Computed values

According to r2SCAN+SOC, the (1 0 0) surface of tetragonal LaPtAlSi2 [I4mm] (t_film = 8.7 Å) has an electron work function of 4.04 eV.
According to DFT-r2SCAN, monoclinic CaSn3GeO9 [C2] has a heat of formation of -1.91 eV/atom.